First-principles data

r²SCAN run on MoCu3 (P63/mmc) finished: mean density of states in a window of roughly ±0.2 eV centred on EF = 0.733 states/eV per atom
SCAN+rVV10 run on antifluorite Mg2C, ε_[111] = -1%, uniaxial finished: E_strain = 0.677 meV per atom, σ_uniaxial (tensile > 0) = -1.687 GPa